Calculated properties

Crystal	Space group	Case	Functional	Remark	Result
Hf6CoSe2	P-62m	-	hybrid DFT (HSE06)	doubtful: it includes the strain energy of another functional's geometry	formation energy -0.59 eV per atom
Zn3Se2Te	I-4m2	+1% uniaxial strain along [100]	hybrid DFT (HSE06)	-	calculated smallest direct gap 1.991 eV; median energy of the optical transitions 6.141 eV; energy relative to the unstrained cell 0.518 meV/atom; uniaxial stress, positive in tension 0.735 GPa
Cr3In	Pm-3n	-	SevenNet-0 (machine-learned potential)	-	volume 14.0 Å³ per atom
CsKH2Cl4	I422	-	DFT (PBEsol)	-	elastic constant C11 17.10 GPa; elastic constant C12 18.50 GPa; elastic constant C13 8.76 GPa; elastic constant C33 19.50 GPa; elastic constant C44 4.54 GPa
CdAl4P4S	R3m	-	PET-OMat-S (machine-learned potential)	without LO-TO splitting	highest zone-center phonon frequency 467 cm⁻¹
stannic sulfide	Fd-3m	-	DFT (PBEsol)	-	mean electron effective mass 0.40 electron masses
RuPtAgAl	F-43m	-	LAK	doubtful: the run may have ended in a false, metastable or unconverged electronic or spin state	density of states within about 0.2 eV of the Fermi level 1.210 states/eV per atom; mean Fermi velocity 2.020 10⁵ m/s; largest spin moment on one atom 0.001 μB
CuNi2Se4	C2/m	on the lattice of CuFe2Se4	DFT (r2SCAN)	-	mean distance to the nearest neighbour 2.445 Å; mean distance from the Ni site to its 6 nearest neighbours 2.439 Å